Calculated properties

[r²SCAN+rVV10] CaNd2Te4 (I-42d, no. 122): lattice thermal conductivity along a at 300 K by the Boltzmann equation in r2SCAN = 0.82 W/(m K), lattice thermal conductivity along b at 300 K by the Boltzmann equation in r2SCAN = 0.82 W/(m K), lattice thermal conductivity along c at 300 K by the Boltzmann equation in r2SCAN = 0.83 W/(m K), free path beyond which half of the heat is carried at 300 K by the Boltzmann equation in r2SCAN = 8.1 nm, mean lattice thermal conductivity with one isotope of each element at 300 K by the Boltzmann equation in r2SCAN = 0.83 W/(m K), share of the heat-carrying phonons' scattering that is by four-phonon collisions in r2SCAN with dispersion forces at 300 K = 11 %
[DFT (r2SCAN)] BaPbHf2(BO3)4 (R-3c, no. 167): lattice thermal conductivity along a at 300 K by the Boltzmann equation in r2SCAN = 1.91 W/(m K), lattice thermal conductivity along b at 300 K by the Boltzmann equation in r2SCAN = 1.91 W/(m K), lattice thermal conductivity along c at 300 K by the Boltzmann equation in r2SCAN = 1.26 W/(m K), free path beyond which half of the heat is carried at 300 K by the Boltzmann equation in r2SCAN = 4.4 nm, mean lattice thermal conductivity with one isotope of each element at 300 K by the Boltzmann equation in r2SCAN = 1.72 W/(m K), share of the heat-carrying phonons' scattering that is by four-phonon collisions at 300 K by the Boltzmann equation in r2SCAN = 19.5 %
[r²SCAN+rVV10] Ba4In2Te2Se5 (P4/mbm): lattice thermal conductivity along a at 300 K by the Boltzmann equation in r2SCAN = 1.02 W/(m K), lattice thermal conductivity along b at 300 K by the Boltzmann equation in r2SCAN = 1.02 W/(m K), lattice thermal conductivity along c at 300 K by the Boltzmann equation in r2SCAN = 1.00 W/(m K), free path beyond which half of the heat is carried at 300 K by the Boltzmann equation in r2SCAN = 19.6 nm, mean lattice thermal conductivity with one isotope of each element at 300 K by the Boltzmann equation in r2SCAN = 1.02 W/(m K), share of the heat-carrying phonons' scattering that is by four-phonon collisions at 300 K by the Boltzmann equation in r2SCAN = 9.0 %
[DFT (r2SCAN)] tetragonal ZrOS (P4/nmm): lattice thermal conductivity along a at 300 K by the Boltzmann equation in r2SCAN = 19.02 W/(m K), lattice thermal conductivity along b at 300 K by the Boltzmann equation in r2SCAN = 19.02 W/(m K), lattice thermal conductivity along c at 300 K by the Boltzmann equation in r2SCAN = 10.46 W/(m K), free path beyond which half of the heat is carried at 300 K by the Boltzmann equation in r2SCAN = 18.5 nm, mean lattice thermal conductivity with one isotope of each element at 300 K by the Boltzmann equation in r2SCAN = 16.59 W/(m K), share of the heat-carrying phonons' scattering that is by four-phonon collisions at 300 K by the Boltzmann equation in r2SCAN = 3.5 %